First-principles data

| crystal | space group | case | method | unit-cell edge length a [Å] | b-axis lattice constant [Å] | unit-cell edge length c [Å] | ρ_calc [g/cm3] | average nearest-neighbor distance ⟨dNN⟩ [Å] | d_min(Co–first shell) [Å] |
|---|---|---|---|---|---|---|---|---|---|
| CoSc3B2C2 | Imm2, no. 44 | +0.5% (010) biaxial strain | DFT-PBEsol | 3.496 | 4.393 | 12.19 | 4.247 | 1.915 | 2.056 |